1. FeSO5 in P-1: r2SCAN+U computed band gap 2.00 eV
2. TlBiCdSe3 in R3m: r2SCAN+rVV10 density 7.18 g/cm³, energy above competing phases 29 meV/atom, cohesive energy 2.94 eV/atom
3. rhombohedral ThB2C in R-3m, No. 166: DFT-r2SCAN density 8.89 g/cm³, cohesive energy 7.08 eV/atom, states at Fermi level 0.169 per eV per atom
4. orthorhombic Mn2YNaO6 in Pmc21, No. 26: DFT-r2SCAN formation energy -2.51 eV/atom
5. orthorhombic Al6Pt5Lu3 in Immm, No. 71, compare: mixture: DFT-PBEsol volume in PBEsol 16.93 Å³ per atom, formation energy in PBEsol -1.102 eV per atom
6. LiGaS2 in Pna21, wavelength: 2090: at 2090 nm, r2SCAN carried to HSE06's gap by Miller's rule largest phase-matched effective d at 2090 nm 3.83 pm/V, phase-matched d²/n³ at 2090 nm 1.62 pm²/V², powder's d at 2090 nm 3.94 pm/V, largest d for like polarisations at 2090 nm 7.72 pm/V
7. cubic MoTa in Pm-3m, No. 221: DFT-r2SCAN formation energy -0.20 eV/atom
8. orthorhombic mercuric bromide in Pnma, No. 62: r2SCAN+D4 net magnetic moment 0.00 μB/atom